DFT results

Measurements on CrB2 (P6/mmm) find a formation enthalpy of -0.434 eV/atom (hexagonal). r2SCAN meta-GGA predicts that AlB2-type chromium diboride has an energy of formation of -0.36 eV/atom. r2SCAN+U predicts that spinel LiTi2O4 has an energy of formation of -3.07 eV/atom.